Formula & Symmetry & Functional & Volume per atom [Å3/atom] \\
\hline
EuFe4Sb12 & Im-3 & DFT-r2SCAN & 22.9 \\